Computed values

crystal & space group & system & functional & calculated E_gap [eV] \\
\hline
cubic PtAg3 & Pm-3m, cubic & - & BEEF-vdW & 0.0 \\
Pb2CdTe3 & P-3m1 & (10-10) surface, 11.6 Å film & N12-SX & 1.0 \\
tetragonal Au5Ag4Al & P4/mmm, tetragonal & - & hybrid DFT (HSE06) & 0.0 \\
monoclinic Ca2RuRhO6 & C2/m, monoclinic & - & DFT (r2SCAN) & 0.0 \\
orthorhombic Pb5STe2Se2 & Imm2, orthorhombic & - & hybrid DFT (HSE06) & 0.8 \\
tetragonal YZn2Ga2 & P4/nmm, tetragonal & (1 0 0) surface, 4.1 Å film & hybrid DFT (HSE06) & 0.0 \\
monoclinic Ag2AlGaTe4 & P21, monoclinic & - & hybrid DFT (HSE06) & 1.6 \\
tetragonal Rb2NaMnF6 & I4/mmm, tetragonal & (1 0 0) surface, 5.9 Å film & HISS & 5.4 \\
trigonal SnTe2 & P-3m1, trigonal & (0001) surface, 22.8 Å film & HISS & 0.0 \\
orthorhombic Ti5C4O & Immm, orthorhombic & - & hybrid DFT (HSE06) & 0.0 \\
rhombohedral CaCu2Si & R-3m, rhombohedral & - & hybrid DFT (HSE06) & 0.0 \\
VCuAl & - & thin (001)-oriented layer, about 8 Å thick, with Ag for the outermost Cu & HISS & 0.0 \\
V3Cu & Cmmm & (010) surface, 5.8 Å film & HISS & 0.0 \\
monoclinic AlNbO4 & C2/m & (110) surface, 10.7 Å film & DFT (PBEsol) & 3.4 \\
orthorhombic PtSnSe & Pca21, orthorhombic & - & DFT (LDA) & 0.2 \\
cubic Ti6In2N & Fm-3m, cubic & (1 1 1) surface, 4.8 Å film & hybrid DFT (HSE06) & 0.0 \\